{"formula": "W (110), bare", "case": "reaction MoCl5 → MoCl4* + Cl* at a full inhibitor layer of butanethiol (bound by BuSH → C4H9* + S* + ½ H2; 2.7 per nm²), less one molecule per cell,, 1.48 nm² cell", "xc": "r²SCAN+rVV10", "remark": "not checked against measurements; an unconfirmed saddle", "E_TS relative to the separated reactants [eV]": -4.99, "activation energy E_a referenced to the adsorbed state [eV]": 0.68, "transition-state energy difference between the inhibited and uninhibited surfaces (inhibited − uninhibited, each at its best site) [eV]": 1.77}